Simulation summary

We ran rev-vdW-DF2 on a parallel bilayer of SnS2 on HfS2 in AbC CaB stacking (sites lettered from the bottom, anions in capitals, strained to a common lattice) (remark: not checked against measurements; sensitive to the choice of valence shells) and found that its relative energy with respect to AbC AbC stacking is 75.20 meV per unit cell and its vertical separation between the closest atomic planes of neighboring layers is 3.565 Å. We ran r2SCAN+rVV10 on a parallel bilayer of PtSe2 on HfSe2 with its upper layer shifted 1/6 of the cell's long diagonal from AbC CaB stacking (sites lettered from the bottom, anions in capitals, strained to a common lattice, AbC AbC is at 1/3) (remark: not checked against measurements) and found that its relative energy with respect to AbC AbC stacking is 59.48 meV per unit cell, its vertical separation between the closest atomic planes of neighboring layers is 3.475 Å and its electrostatic potential step Δφ across the slab (vacuum above minus below) is 32.3 mV. We ran r2SCAN+rVV10 on a parallel bilayer of HfS2 on ZrS2 with its upper layer shifted 1/6 of the cell's long diagonal from AbC CaB stacking (sites lettered from the bottom, anions in capitals, strained to a common lattice, AbC AbC is at 1/3) (remark: not checked against measurements) and found that its relative energy with respect to AbC AbC stacking is 46.83 meV per unit cell, its vertical separation between the closest atomic planes of neighboring layers is 3.342 Å and its electrostatic potential step Δφ across the slab (vacuum above minus below) is 26.7 mV. We ran r2SCAN+rVV10 on a parallel bilayer of SnS2 midway between AbC AbC and AbC BcA stacking (sites lettered from the bottom, anions in capitals) (remark: not checked against measurements) and found that its relative energy with respect to AbC AbC stacking is 18.81 meV per unit cell and its vertical separation between the closest atomic planes of neighboring layers is 3.220 Å. We ran HSE06-D3(BJ) on r2SCAN+rVV10 geometries on a van der Waals homobilayer of PtS2 (twist angle θ = 0°, AbC BcA stacking) (sites lettered from the bottom, anions in capitals) (remark: not checked against measurements; sensitive to the layer spacing, which this method didn't relax) and found that its relative energy with respect to AbC AbC stacking is 61.06 meV per unit cell. We ran HSE06-D3(BJ) on r2SCAN+rVV10 geometries on a parallel bilayer of ZrSe2 midway between AbC AbC and AbC BcA stacking (sites lettered from the bottom, anions in capitals) (remark: not checked against measurements; sensitive to the layer spacing, which this method didn't relax) and found that its relative energy with respect to AbC AbC stacking is 47.70 meV per unit cell. We ran LDA on a van der Waals homobilayer of SnSe2 (twist angle θ = 0°, AbC BcA stacking) (sites lettered from the bottom, anions in capitals) (remark: not checked against measurements) and found that its relative energy with respect to AbC AbC stacking is 50.35 meV per unit cell, its vertical separation between the closest atomic planes of neighboring layers is 2.978 Å, its interlayer shear mode (SM) frequency for rigid layers is 12.3 1/cm and its rigid-layer LBM frequency is 26.2 1/cm. When a parallel bilayer of HfSe2 midway between AbC AbC and AbC BcA stacking (sites lettered from the bottom, anions in capitals) is calculated with r2SCAN+rVV10 (remark: not checked against measurements), the relative energy with respect to AbC AbC stacking is 26.10 meV per unit cell and the vertical separation between the closest atomic planes of neighboring layers is 3.286 Å. When a parallel bilayer of HfS2 midway between AbC AbC and AbC BcA stacking (sites lettered from the bottom, anions in capitals) is calculated with HSE06-D3(BJ) on r2SCAN+rVV10 geometries (remark: not checked against measurements; sensitive to the layer spacing, which this method didn't relax), the relative energy with respect to AbC AbC stacking is 34.05 meV per unit cell. When a parallel bilayer of PtSe2 on SnS2 in AbC CaB stacking (sites lettered from the bottom, anions in capitals, strained to a common lattice) is calculated with rev-vdW-DF2 (remark: not checked against measurements; sensitive to the choice of valence shells), the relative energy with respect to AbC AbC stacking is 98.77 meV per unit cell and the vertical separation between the closest atomic planes of neighboring layers is 3.706 Å. We ran r2SCAN+rVV10 on a parallel bilayer of PtSe2 in AbC CaB stacking (sites lettered from the bottom, anions in capitals) (remark: not checked against measurements) and found that its relative energy with respect to AbC AbC stacking is 102.56 meV per unit cell and its vertical separation between the closest atomic planes of neighboring layers is 3.796 Å. We ran rev-vdW-DF2 on a parallel bilayer of PtSe2 on HfS2 midway between AbC AbC and AbC BcA stacking (sites lettered from the bottom, anions in capitals, strained to a common lattice) (remark: not checked against measurements; sensitive to the choice of valence shells) and found that its relative energy with respect to AbC AbC stacking is 24.89 meV per unit cell and its vertical separation between the closest atomic planes of neighboring layers is 3.123 Å.